Calculations on RuO4 adsorbed on a full inhibitor layer of butyl(dimethylamino)dimethylsilane (bound by SiMe2(nBu)(NMe2) + H* → SiC6H15* + C2H7N; 2.1 per nm²), less one molecule per cell, on a-SiO2 with an OH site density of 4.1 sites/nm² (1.45 nm² slab cell, gas phase at 10 Pa) with transition-state theory on HSE06-D3(BJ)//r²SCAN+rVV10 (remark: not checked against measurements; one patch of a glass that a learned potential made; the slab has a lower form; with estimated vibrations) yield a log10(θ) at adsorption-desorption equilibrium for the intact molecule, 250 °C, reactions ignored of -6.7.
With transition-state theory on HSE06-D3(BJ)//r²SCAN+rVV10, we obtain for H2 adsorbed on amorphous Al2O3 surface with 7.2 OH groups per nm² after tetrakis(dimethylamido)molybdenum reacts with O-H* to form O-Mo(NMe2)3* and release dimethylamine (1.11 nm² slab cell, gas phase at 10 Pa) (remark: not checked against measurements; a structure isn't fully relaxed; its electronic state is in doubt; one patch of a glass that a learned potential made; the precursor's own reaction is doubtful; the slab has a lower form) a log10(θ) at adsorption-desorption equilibrium for the intact molecule, 250 °C, reactions ignored of -8.5.
Calculations on HfCl4 adsorbed on a full inhibitor layer of diethyl disulfide (bound by Et2S2 → 2 C2H5S*; 2.5 per nm²) on bare Ru(0001) (1.57 nm² cell, gas at 10 Pa) with transition-state theory on r²SCAN+rVV10 (remark: not checked against measurements; it binds more strongly between the inhibitors; rates may be too high at low temperature; the inhibitors move aside, over an unknown barrier; with estimated vibrations) yield a log10(θ) at adsorption-desorption equilibrium for the intact molecule, 250 °C, reactions ignored of -6.1.
With transition-state theory on r²SCAN+rVV10, we obtain for isopropanol adsorbed on NH2/NH-terminated amorphous Si3N4 (4.3 NH2/nm², 4.3 NH/nm²) (1.16 nm² slab cell, gas phase at 10 Pa) (remark: not checked against measurements; one patch of a glass that a learned potential made; the slab has a lower form) a log10(θ) at adsorption-desorption equilibrium for the intact molecule, 250 °C, reactions ignored of -4.6.
Calculations on trimethylindium adsorbed on a full inhibitor layer of butanethiol (bound by BuSH → C4H9S* + ½ H2; 5.9 per nm²) on pristine Mo(110) (1.54 nm² slab cell, gas phase at 10 Pa) with transition-state theory on r²SCAN+rVV10 (remark: not checked against measurements; with estimated vibrations) yield a log10(θ) at adsorption-desorption equilibrium for the intact molecule, 250 °C, reactions ignored of -8.7.
Calculations on (cyclopentadienyl)tris(dimethylamido)hafnium adsorbed on a full inhibitor layer of CF3COOH (bound by CF3COOH + OH* → C2O2F3* + H2O; 4.2 per nm²) on a-HfO2 with an OH site density of 6.7 sites/nm² (1.19 nm² slab cell, gas phase at 10 Pa) with transition-state theory on ωB97M-V//r²SCAN+rVV10 (remark: not checked against measurements; one patch of a glass that a learned potential made; with estimated vibrations) yield a log10(θ) at adsorption-desorption equilibrium for the intact molecule, 250 °C, reactions ignored of -8.5.
Calculations on bis(cyclopentadienyl)dimethylhafnium adsorbed on pristine W(110) (1.13 nm² slab cell, gas phase at 10 Pa) with transition-state theory on optB88-vdW//r²SCAN+rVV10 (remark: not checked against measurements; the adsorbed molecule has a nearly broken bond) yield a log10(θ) at adsorption-desorption equilibrium for the intact molecule, 250 °C, reactions ignored of 0.0.
With transition-state theory on r²SCAN+rVV10, we obtain for bis(ethylcyclopentadienyl)ruthenium adsorbed on a full inhibitor layer of (dimethylamino)trimethylsilane (bound by SiMe3(NMe2) + H* → SiC3H9* + C2H7N; 3.4 per nm²), less one molecule per cell, on a-TiO2 with an OH site density of 4.1 sites/nm² (1.46 nm² slab cell, gas phase at 10 Pa) (remark: not checked against measurements; one patch of a glass that a learned potential made; with estimated vibrations) a log10(θ) at adsorption-desorption equilibrium for the intact molecule, 250 °C, reactions ignored of -6.0.
Calculations on p-toluidine adsorbed on pristine (100) surface of TiN (1.16 nm² slab cell, gas phase at 10 Pa) with transition-state theory on optB88-vdW//r²SCAN+rVV10 (remark: not checked against measurements) yield a log10(θ) at adsorption-desorption equilibrium for the intact molecule, 250 °C, reactions ignored of -0.8.
With transition-state theory on rev-vdW-DF2//r²SCAN+rVV10, we obtain for tricarbonyl(2,3-dimethylbutadiene)ruthenium adsorbed on Si(100)-(2×1), with one Cl on each dimer atom (1.18 nm² cell, gas at 10 Pa) (remark: not checked against measurements) a log10(θ) at adsorption-desorption equilibrium for the intact molecule, 250 °C, reactions ignored of -10.2.
Calculations on bis(cyclopentadienyl)ruthenium adsorbed on a full inhibitor layer of pyridine (bound by pyridine → C5H4N* + ½ H2; 4.7 per nm²), less one molecule per cell, on pristine Cu(111) (1.48 nm² slab cell, gas phase at 10 Pa) with transition-state theory on rev-vdW-DF2//r²SCAN+rVV10 (remark: not checked against measurements; with estimated vibrations) yield a log10(θ) at adsorption-desorption equilibrium for the intact molecule, 250 °C, reactions ignored of -8.1.
With transition-state theory on optB88-vdW//r²SCAN+rVV10, we obtain for Mo(CO)6 adsorbed on Cu native-oxide surrogate, Cu2O(100) with 5.6 bridging OH per square nanometer (1.43 nm² slab cell, gas phase at 10 Pa) (remark: not checked against measurements) a log10(θ) at adsorption-desorption equilibrium for the intact molecule, 250 °C, reactions ignored of -8.1.
With transition-state theory on r²SCAN+rVV10, we obtain for MoOCl4 adsorbed on hydroxylated ZrO2(-111) in the monoclinic phase, with 4.5 bridging OH/nm² (1.33 nm² slab cell, gas phase at 10 Pa) (remark: not checked against measurements; includes a rearrangement of the surface) a log10(θ) at adsorption-desorption equilibrium for the intact molecule, 250 °C, reactions ignored of 0.0.